DFT results

r2SCAN gives Mo3Se4 (R-3) (at 300 K) (remark: metallic, and in good metals electrons carry most of the heat; the lattice part leaves out scattering by electrons, so may be too high) a lattice thermal conductivity (kL) of 3.6 W m⁻¹ K⁻¹, a phonon thermal conductivity of the isotopically pure crystal of 3.6 W m⁻¹ K⁻¹, a lattice thermal conductivity including grain-boundary scattering (100 nm grains) of 2.1 W m⁻¹ K⁻¹, a lattice component of thermal diffusivity of 2.1 mm²/s, an isochoric heat capacity Cv of 1.75 MJ/(m³ K) and an anharmonic phonon linewidth as a percentage of phonon frequency (weighted by heat capacity) of 1.8.
r2SCAN+U gives CrF2MgO8P2V (P-1) (at T = 600 K) a lattice thermal conductivity (kL) of 3.9 W m⁻¹ K⁻¹, a phonon thermal conductivity of the isotopically pure crystal of 4.0 W m⁻¹ K⁻¹, a lattice thermal conductivity including grain-boundary scattering (100 nm grains) of 3.5 W m⁻¹ K⁻¹, a lattice component of thermal diffusivity of 1.3 mm²/s, an isochoric heat capacity Cv of 3.12 MJ/(m³ K) and an anharmonic phonon linewidth as a percentage of phonon frequency (weighted by heat capacity) of 3.5.
r2SCAN+U gives BFN (Fm-3m) (at T = 600 K) a lattice thermal conductivity (kL) of 3.3 W m⁻¹ K⁻¹, a phonon thermal conductivity of the isotopically pure crystal of 3.3 W m⁻¹ K⁻¹, a lattice thermal conductivity including grain-boundary scattering (100 nm grains) of 2.8 W m⁻¹ K⁻¹, a lattice component of thermal diffusivity of 1.1 mm²/s, an isochoric heat capacity Cv of 2.93 MJ/(m³ K) and an anharmonic phonon linewidth as a percentage of phonon frequency (weighted by heat capacity) of 5.9.
r2SCAN predicts that BaGeO6Te (P312) (at T = 600 K) has a κL along a of 4.9 W m⁻¹ K⁻¹, a b-axis lattice thermal conductivity of 4.9 W m⁻¹ K⁻¹ and a c-axis lattice thermal conductivity of 2.3 W m⁻¹ K⁻¹.
r2SCAN gives AlFe4Si2V (R-3m) (at T = 600 K) a κL along a of 25 W m⁻¹ K⁻¹, a b-axis lattice thermal conductivity of 25 W m⁻¹ K⁻¹ and a c-axis lattice thermal conductivity of 23 W m⁻¹ K⁻¹.
r2SCAN+U gives CoLa2NiO6 (R-3) (at T = 600 K) a lattice thermal conductivity (kL) of 1.9 W m⁻¹ K⁻¹, a phonon thermal conductivity of the isotopically pure crystal of 1.9 W m⁻¹ K⁻¹, a lattice thermal conductivity including grain-boundary scattering (100 nm grains) of 1.8 W m⁻¹ K⁻¹, a lattice component of thermal diffusivity of 0.55 mm²/s, an isochoric heat capacity Cv of 3.42 MJ/(m³ K) and an anharmonic phonon linewidth as a percentage of phonon frequency (weighted by heat capacity) of 6.9.
r2SCAN gives La3O6Sc (R-3) (at T = 600 K) a κL along a of 2.9 W m⁻¹ K⁻¹, a b-axis lattice thermal conductivity of 2.9 W m⁻¹ K⁻¹ and a c-axis lattice thermal conductivity of 2.6 W m⁻¹ K⁻¹.
r2SCAN gives yttrium thiophosphate (I41/acd) (at T = 300 K) a lattice thermal conductivity (kL) of 1.6 W m⁻¹ K⁻¹, a phonon thermal conductivity of the isotopically pure crystal of 1.6 W m⁻¹ K⁻¹, a lattice thermal conductivity including grain-boundary scattering (100 nm grains) of 1.1 W m⁻¹ K⁻¹, a lattice component of thermal diffusivity of 1.1 mm²/s, an isochoric heat capacity Cv of 1.55 MJ/(m³ K) and an anharmonic phonon linewidth as a percentage of phonon frequency (weighted by heat capacity) of 3.2.
r2SCAN predicts that BS3Y (P21/c) (at T = 300 K) has a κL along a of 2.1 W m⁻¹ K⁻¹, a b-axis lattice thermal conductivity of 2.6 W m⁻¹ K⁻¹ and a c-axis lattice thermal conductivity of 2.4 W m⁻¹ K⁻¹.
r2SCAN gives BiGdO4 (P21/c) (at T = 600 K) a lattice thermal conductivity (kL) of 1.7 W m⁻¹ K⁻¹, a phonon thermal conductivity of the isotopically pure crystal of 1.7 W m⁻¹ K⁻¹, a lattice thermal conductivity including grain-boundary scattering (100 nm grains) of 1.5 W m⁻¹ K⁻¹, a lattice component of thermal diffusivity of 0.59 mm²/s, an isochoric heat capacity Cv of 2.83 MJ/(m³ K) and an anharmonic phonon linewidth as a percentage of phonon frequency (weighted by heat capacity) of 5.2.
r2SCAN gives lithium beryllium silicate (C2221) (at T = 300 K) a lattice thermal conductivity (kL) of 15 W m⁻¹ K⁻¹, a phonon thermal conductivity of the isotopically pure crystal of 16 W m⁻¹ K⁻¹, a lattice thermal conductivity including grain-boundary scattering (100 nm grains) of 8.5 W m⁻¹ K⁻¹, a lattice component of thermal diffusivity of 5.5 mm²/s, an isochoric heat capacity Cv of 2.83 MJ/(m³ K) and an anharmonic phonon linewidth as a percentage of phonon frequency (weighted by heat capacity) of 1.8.
r2SCAN predicts that K4Be3O5 (C2/c) (at 300 K) has a lattice thermal conductivity (kL) of 1.7 W m⁻¹ K⁻¹, a phonon thermal conductivity of the isotopically pure crystal of 1.7 W m⁻¹ K⁻¹, a lattice thermal conductivity including grain-boundary scattering (100 nm grains) of 1.6 W m⁻¹ K⁻¹, a lattice component of thermal diffusivity of 0.82 mm²/s, an isochoric heat capacity Cv of 2.08 MJ/(m³ K) and an anharmonic phonon linewidth as a percentage of phonon frequency (weighted by heat capacity) of 6.8.